compound  case  theory  remark  minimum S–F bond length [Å]  largest bonded S–F distance [Å]  d(S–O_surf) [Å]  Δz above the uppermost heavy atom of the adsorbate-free surface [Å]
bare α-Al2O3(0001)  S atom (in F3S; bonded to 3 F, and to O of the surface) of reacted SF4 (split into F3S (on O) and F (on Al)), coverage 0.73 per nm²  r2SCAN+rVV10  other products may be lower  1.54  1.60  2.10  1.9